Calculated properties

- the reaction Si(CH3)(N(C(CH3)(NCH3))(CH3))* → SiN(C(CH3)(NCH3))(CH3)* + CH3* on Ru(0001): rev-vdW-DF2 (remark: this method missed its lab check) energy barrier for the surface reaction from the adsorbed initial state 1.29 eV
- Si(111), with one H on each top Si atom, etch step (*Si)GeH2(OH) + H2O(g) → *SiH + GeH2(OH)2(g) (H2O breaking the last Ge-Si back bond), 1.15 nm² cell: rev-vdW-DF2//r2SCAN+rVV10 (remark: not checked against measurements; the reference surface relaxed to a lower form) pre-reaction adsorption energy (negative = favorable) -0.35 eV, net energy change from isolated reactants to isolated products 0.18 eV, energy of reaction from infinitely separated reactants to surface-bound products prior to desorption 0.01 eV, desorption energy of the gas-phase product 0.17 eV
- CCHCHCHC adsorbed on the Al-terminated Al3Ta(110) surface: RPBE//rev-vdW-DF2 (remark: the same calculation in rev-vdW-DF2 missed its lab check) ΔE_form (ref. CH4(g) and H2(g)) 7.96 eV
- amorphous 3:1:1 indium-gallium-zinc oxide, Ga atom (with a share of the trapped electrons; neighbours O at 1.87, 1.91 and 1.95 Å; nearest metal In at 2.63 Å; 1.64 Å from the defect) at an O vacancy holding one H (charge -1; as H on metal; the missing O was bonded to 2 In and 2 Zn; nearest metals Ga at 1.6 Å, In at 1.6 Å, Zn at 2.1 Å, Ga at 3.2 Å and Zn at 3.4 Å): r2SCAN (remark: such values missed their lab check; a learned potential made the glass; it may ionize in a larger cell; metals trap two of the electrons, and in HSE06 such forms are almost never as stable as charge +1) ⁷¹Ga C_Q -18.5 MHz, quadrupolar asymmetry 0.61
- bulk ZrF4 in C2/c, etch reaction ZrF4(s) + HCl(g) → ZrF3Cl(g) + HF(g): r2SCAN+rVV10 ΔE_rxn per atom removed (overall reaction) 2.79 eV
- the aqueous cleavage of the Si-H bond of SiH(SiH3)2-H (a cluster model of silicon) by water (helped by F⁻), 3 further explicit waters, etchant at 1 mol/L, associative path: DLPNO-CCSD(T)/CBS//B3LYP-D4 plus ωB97M-V/SMD solvation (remark: this method missed its lab check) Δ‡G at 25 °C (greatest increase from the reactants or any preceding local minimum) 130.2 kJ mol⁻¹, per-bond log10 TST rate (rate in s⁻¹) for 1 M etchant at T = 25 °C -10.0
- amorphous oxide of Ga and Zn in the atomic ratio 2:1, O atom (neighbours Ga at 1.86 Å (which has 4 O), Ga at 1.89 Å (4 O), Ga at 2.20 Å (4 O); 1.62 Å from the defect) at an O vacancy (charge +1; the missing O was bonded to 3 Ga; nearest metals Ga at 1.6 Å, Ga at 1.9 Å, Ga at 2.1 Å, Zn at 3.2 Å and Ga at 3.2 Å): HSE06 on r2SCAN geometries (remark: a learned potential made the glass; this form is never the stable one in HSE06) s-channel spin population in the atom's projector augmented-wave sphere 0.013 electrons, α minus β p-electron population in the atom's PAW sphere 0.078 electrons
- H-transfer step from adsorbed CH3NC(CH3)NCHO to the Cu(111) surface, CH3NC(CH3)NCHO* → CH3NC(CH3)NCO* + H*: harmonic transition-state theory on rev-vdW-DF2 (remark: this method missed its lab check on barriers) base-10 logarithm of the forward reaction rate constant in s⁻¹ at 200 °C 2.1, base-10 logarithm of the forward reaction rate constant in s⁻¹ at 300 °C 4.2, base-10 logarithm of the forward reaction rate constant in s⁻¹ at 400 °C 5.6, base-10 logarithm of the per-site reverse rate constant in s⁻¹ at 300 °C and unit coverages 8.8
- antiparallel bilayer of GaS on H-MoTe2 in AbA BaaB stacking, stacking notation starts at the bottom, capitals mark anions, common in-plane lattice imposed on the layers: r2SCAN+rVV10 (remark: not checked against measurements) absolute K-point VBM position (referenced to the vacuum above) -5.083 eV, layer-projected weight of the valence band maximum (VBM) on layer 1 from the bottom 100 %, layer-projected weight of the valence band maximum (VBM) on layer 2 from the bottom 0.00 %, E_CBM at K w.r.t. the vacuum above the top surface -3.939 eV, proportion of the conduction-band-edge state localised in layer 1 from the bottom 100 %, proportion of the conduction-band-edge state localised in layer 2 from the bottom 0.00 %
- monoclinic HfO2 in P21/c, N on O's site next to a vacancy of O, in its lowest form at each charge: r2SCAN (remark: the supercell may bias an open shell's anisotropy; not checked against measurements) formation energy sensitivity to equibiaxial tensile strain in the (001) plane for the defect with charge 0, ∂E_form/∂ε 8 meV/%, ∂E_form/∂ε for [100] uniaxial loading with free lateral relaxation, tensile strain positive, charge 0 -11 meV/%
- gaseous MoCl(PMe3)2⁺, quintet, cation of: chlorobis(trimethylphosphine)molybdenum: ωB97X-D3(BJ) internuclear separation R(Mo–Cl) 2.296 Å, shortest center-to-ligand Mo-P distance 2.442 Å, maximum Mo–P distance (central atom to ligand) 2.522 Å, smallest angle subtended at molybdenum by its chlorine and phosphorus neighbours 103 degrees, largest chlorine–molybdenum–phosphorus bond angle 161 degrees, angle P-Mo-P 96 degrees
- a free-standing (110) film of 8 cation layers cut from polar orthorhombic (Pca21) Hf0.5Zr0.5O2, polar axis c, Hf and Zr in alternate planes, with 3 NH3 taken up on each face per 37 Å² cell: one-shot HSE06 on r2SCAN+rVV10 orbitals and geometries (remark: not checked against measurements; some molecules are loosely bound and turn easily; sensitive to the arrangement of H; the k-mesh can miss a band edge) ionisation energy (mean of both faces) 5.96 eV, average electron affinity (EA) of the top and bottom surfaces 0.73 eV, computed electronic band gap (counting any surface states) 5.23 eV
- amorphous In-Ga-Zn oxide (In:Ga:Zn = 2:1:1), O atom (bonded to 1 In and 3 Zn; 3.12 Å from the defect) (the higher in shift of 2 such) at interstitial H (charge -1; as H on metal; nearest metals Zn at 1.6 Å, In at 2.1 Å, Ga at 2.7 Å, Zn at 2.8 Å and In at 3.2 Å): r2SCAN (remark: not checked against measurements; a learned potential made the glass; usually not the lowest form at this charge; without the cell's charged background, about 0.2 eV higher per unit of positive charge; with the core hole its sign may differ) ΔE_B(O 1s, initial state) with respect to the pristine-film O average 0.16 eV, initial-state chemical shift of the O 1s XPS binding energy from the same atom's defect-free value 0.24 eV
- N_O defect in a-In-Zn-O (In/Zn = 1/2), site mean: DD-PBE0 (remark: a learned potential made the glass; not checked against measurements, and a related check on crystals missed) ΔE_rxn of O vacancy filling (½N2 reference, charge 0 → -1, E_F = E_C, negative when favored) 0.79 eV, ΔE_rxn of O vacancy filling (½N2 reference, charge +2 → -1, E_F = E_C, negative when favored) 0.38 eV
- amorphous InGaZnO4 generated with a cooling rate of 3 K/ps, Zn atom (bonded to 4 O at 1.91 to 2.03 Å), undefected host, quenched structure no. 7: LAK on r2SCAN geometries (remark: such values missed their lab check; a learned potential made the glass) ⁶⁷Zn quadrupolar coupling constant C_Q 17.2 MHz
- (0001) surface of GaN with three quarters of the outermost gallium atoms bonded to NH2 and the remainder to NH3, band of the torsion of NH2 bonded to Ga (the 4th highest in wavenumber of 4 such; 2 modes per cell), in-plane cell area of 1.0 nm²: r2SCAN+rVV10 (remark: not checked against measurements; the slab has an unscreened polarization field; less sure, as it couples to atoms that were held) out-of-plane IR intensity per cell 0.0 km/mol
- VN in P-6m2, interstitial H, under 1 bar of H2, if no compound forms: r2SCAN (remark: not checked against measurements) log10 of the hydrogen solubility (atoms per host atom) at 100 °C -17.6, log10 of the hydrogen solubility (atoms per host atom) at 400 °C -11.5, log10 of the hydrogen solubility (atoms per host atom) at 800 °C -8.7
- layered hexagonal Al0.75Sc0.25N doped with 4.17 cat% In, held flat, zero external stress, random alloy modelled by one Al34Sc12In2N48 SQS: r2SCAN+rVV10 N effective coordination number 4.5, average bond length of N 2.004 Å
- dissociation of an isolated HfClBr2 molecule into HfBr2 and Cl⁻ upon capture of a free electron: ωB97M-V//ωB97X-D3(BJ) (remark: not checked against measurements; spin-contaminated) thermochemical threshold at 0 K 1.46 eV
- amorphous oxide of Ga and Zn in the atomic ratio 5:1, O atom (bonded to 3 Ga at 1.83 to 1.92 Å), undefected host, quenched structure no. 1: r2SCAN (remark: such values missed their lab check; a learned potential made the glass) ¹⁷O quadrupole coupling C_Q (eQV_zz/h) 5.94 MHz, quadrupolar asymmetry 0.37
- (0001)-oriented α-Al2O3 with its surface hydroxylated to 15.3 bridging OH per nm², Cl atom (bonded to Mo; one of 3 alike) of intact adsorbed MoOCl4, areal coverage of 0.73 per square nanometer: r2SCAN+rVV10 (remark: a bond of the surface opens) d_Cl-Mo 2.29 Å, Δz above the uppermost heavy atom of the adsorbate-free surface 5.0 Å
- clean Pt(111), reaction Mo(cht)(CO)3 → C10H7MoO3* + H* (by C-H scission; Mo(cht)(CO)3 = tricarbonyl(cycloheptatriene)molybdenum), 1.07 nm² surface unit cell, gas-phase pressure of 10 Pa: transition-state theory on rev-vdW-DF2//r2SCAN+rVV10 (remark: this method missed its lab check on sticking probabilities; a lower, reacted state exists; crowded by its periodic images; its electronic state is in doubt) log10 of the reverse rate constant in s⁻¹ at 250 °C 7.3, log10 of the reaction probability at 250 °C 0.0
- model native oxide of Cu: Cu2O(100), bridging OH coverage 5.6 per nm², reaction O-H* + RuCpEt(CO)2 → O-Ru(C5H5)(CO)2* + C2H6 (RuCpEt(CO)2 = dicarbonyl(cyclopentadienyl)(ethyl)ruthenium), A = 1.43 nm² per cell: rev-vdW-DF2//r2SCAN+rVV10 (remark: r2SCAN+rVV10 missed its lab check on barriers) activation energy E_a referenced to the adsorbed state 1.69 eV, transition-state level, with the zero of energy at the separated reactants 1.04 eV
- gaseous W(NH2)3, name: triamidotungsten: ωB97M-V without VV10//ωB97X-D3(BJ) (remark: not checked against measurements) mean static electronic polarisability 11.2 Å^3